compound  system  theory  remark  initial-state In 1s core-level binding energy shift relative to the In average in the defect-free film [eV]  In 1s binding energy shift without final-state effects, relative to the same atom in the absence of the defect [eV]
amorphous InGaO_x (In/Ga = 3/1)  In atom (bonded to 6 O; to 5 O without the defect; 3.38 Å from the defect) at an O vacancy holding one H (charge +1; as H on metal; the missing O was bonded to 3 In and 1 Ga; nearest metals Ga at 1.7 Å, In at 2.2 Å, In at 2.5 Å, Ga at 3.3 Å and In at 3.4 Å)  r2SCAN  not checked against measurements; a learned potential made the glass; without the cell's charged background, about 0.2 eV higher per unit of positive charge; with the core hole its sign may differ  0.04  0.07
low-density non-crystalline InGaZnO₄ (mass density 5.24 g/cm³)  In atom (bonded to 5 O; 2.56 Å from the defect) at interstitial H (charge +1; as a hydroxyl; nearest metals In at 2.6 Å, Zn at 2.6 Å, Ga at 2.7 Å, In at 2.8 Å and Zn at 2.8 Å)  r2SCAN  not checked against measurements; a learned potential made the glass; without the cell's charged background, about 0.2 eV higher per unit of positive charge; with the core hole its sign may differ  0.07  0.32